{"formula": "ZnGePAs", "sg": "I212121", "xc": "DFT-PBEsol", "compression modulus [GPa]": 76}
{"formula": "Hf2ZrCo3", "sg": "P4/mmm", "case": "Ir substituting for Co (14-fold site), 1 in 12", "xc": "DFT-r2SCAN", "mean density of states in a window of roughly ±0.4 eV centred on E_F [states/eV per atom]": 0.499, "spin polarization near E_F [%]": 62.19, "M_tot per cell [μB]": 11.51, "largest local spin magnetic moment μ_spin [μB]": 1.514}